DFT results

Formula & Symmetry & System & Functional & Remark & Result \\
\hline
BiSn$_{2}$Au & P2$_{1}$/m, No. 11 & - & DFT (PBEsol) & - & formation enthalpy -0.1 eV atom⁻¹ \\
K2NiF4-type barium orthostannate & - & +2% uniaxial deformation along [110] & DFT (r2SCAN) & - & energy at which optical absorption first reaches 10 per micrometre 4.519 eV; reflectance R at λ = 589 nm 11.90 %; refractive index at 589 nm 2.054; k at 589 nm 0.000; refractive index at 193 nm 2.480; k at 193 nm 0.863 \\
CsOsBr6 & R-3m & at 4 GPa & N12-SX & - & net magnetization 0.4 μB per atom \\
ZrTiO$_{4}$ & C2/m, No. 12 & +3% uniaxial deformation along [001] & DFT (r2SCAN) & - & direction-averaged hole mass m$_{h}$ (harmonic mean) 2.335 mₑ; median optical excitation energy 7.320 eV; E$_{strain}$ 6.151 meV per atom; applied uniaxial stress (σ > 0 for tension) 5.065 GPa \\
Cu$_{4}$RhNb & F$\bar{4}$3m, No. 216 & - & SevenNet-l3i5 (machine-learned potential) & - & aggregate compressional wave velocity V$_{P}$ 5.293 km s⁻¹; speed of sound (shear waves, polycrystal) 2.407 km s⁻¹; Debye temperature Θ$_{D}$ from the average sound velocity 344.2 K \\
AlNaSe$_{2}$ & I$\bar{4}$2d, No. 122 & +1.6% [110] uniaxial strain, lateral dimensions fixed & hybrid DFT (HSE06) & - & calculated smallest direct gap 3.621 eV; direction-averaged hole mass m$_{h}$ (harmonic mean) 0.624 mₑ; E$_{strain}$ 1.103 meV per atom; applied uniaxial stress (σ > 0 for tension) 0.828 GPa \\
Ti3Nb3Pd2 & R32 & - & DFT (PBEsol) & - & DOS near E$_{F}$ (about ±0.2 eV) 0.788 states/eV per atom \\
HfTi3O8 & C222 & - & WC & - & electron effective mass 0.64 mₑ \\
vanadium arsenide & I4$_{1}$md, No. 109 & - & r2SCAN+rVV10 & - & volume 15 A^3/atom \\
Zn$_{8}$Mn$_{3}$Hf & P3m1, No. 156 & - & MS1 & - & net magnetization 0.8 μB per atom \\
Zn$_{4}$CdMgSe$_{6}$ & P3m1, No. 156 & -2.25% uniaxial deformation along [1$\bar{1}$00] & r2SCANh & - & calculated smallest direct gap 1.982 eV \\
CdMg$_{2}$O$_{3}$ & P2/m, No. 10 & - & hybrid DFT (HSE06) & - & energy at which optical absorption first reaches 10 per micrometre 4.524 eV; reflectance R at λ = 589 nm 9.175 %; refractive index at 589 nm 1.869; k at 589 nm 0.000; refractive index at 193 nm 2.096; k at 193 nm 0.450 \\
MnRbSe$_{2}$ & I$\bar{4}$m2, No. 119 & - & hybrid DFT (HSE06) & doubtful: it includes the strain energy of another functional's geometry & formation enthalpy -0.8 eV atom⁻¹ \\
Nb3TiSi2Sn2 & P-6m2 & - & DFT (r2SCAN) & - & cell parameter a 3.630 Å; c-axis length 26.71 Å; mass density 6.757 g/cm^3; average nearest-neighbour interatomic distance 2.593 Å \\
AlCu$_{2}$Co$_{2}$Ir & Imm2, No. 44 & at 6 GPa & DFT (PBEsol) & - & longest center-to-vertex distance in the Al coordination polyhedron 2.681 Å; volume change -2.918 % \\
U2Co3Si & P63/mmc & +1.2% biaxial strain in the (0001) plane & DFT (r2SCAN) & - & DOS near E$_{F}$ (about ±0.4 eV) 0.966 states/eV per atom; spin polarization around the Fermi energy 22.87 %; maximum local spin moment 1.023 μB \\